First-principles data

## tetragonal Na2BaSiS4 (space group I-42m)
r²SCAN results
density: 2.86 g/cc
formation energy with respect to competing phases: 13 meV atom⁻¹
E_coh per atom: 4.12 eV per atom

## orthorhombic NiGe (space group Pnma)
GGA-PBEsol results
density: 8.32 g/cc
formation energy with respect to competing phases: -36 meV atom⁻¹
total DOS at the Fermi energy: 0.29 per eV per atom

## tetragonal intermetallic Mg3Ag2 (space group I4/mmm)
r²SCAN results
density: 5.12 g/cc
formation energy with respect to competing phases: 6 meV atom⁻¹
E_coh per atom: 2.35 eV per atom
total DOS at the Fermi energy: 0.26 per eV per atom

## Ge3Te4 (space group R3m)
r²SCAN results
density: 5.52 g/cc
formation energy with respect to competing phases: 80 meV atom⁻¹
E_coh per atom: 2.94 eV per atom
total DOS at the Fermi energy: 0.36 per eV per atom

## Ag2ZnSnSeS3 (space group Cm)
r²SCAN results
density: 5.04 g/cc
formation energy with respect to competing phases: 25 meV atom⁻¹
E_coh per atom: 3.18 eV per atom

## hexagonal Pd2Ge (space group P-62m)
GGA-PBEsol results
density: 10.75 g/cc
formation energy with respect to competing phases: -67 meV atom⁻¹
total DOS at the Fermi energy: 0.22 per eV per atom
lab value: density = 10.69 g/cm³ (Fe2P type, X-ray density)

## tetragonal lead copper iron telluride PbCu2FeTe4 (space group I-42m)
r²SCAN results
density: 6.38 g/cc
formation energy with respect to competing phases: 105 meV atom⁻¹
E_coh per atom: 3.17 eV per atom
total DOS at the Fermi energy: 0.31 per eV per atom

## orthorhombic yttrium copper telluride Y4CuTe3 (space group Cmmm)
r²SCAN results
density: 5.91 g/cc
formation energy with respect to competing phases: 50 meV atom⁻¹
E_coh per atom: 4.61 eV per atom
total DOS at the Fermi energy: 0.73 per eV per atom